* calcium copper phosphide (CaCu2P2) [#139]: r²SCAN+rVV10 ρ 4.96 g/cm^3, formation energy ΔEcp relative to the most competing phases 17 meV per atom, E_coh per atom 4.18 eV/atom, electronic DOS g(EF) 0.24 per eV per atom
* Mo32Si16S [I-42m], no spin: DFT-r2SCAN formation energy from the elements -0.25 eV/atom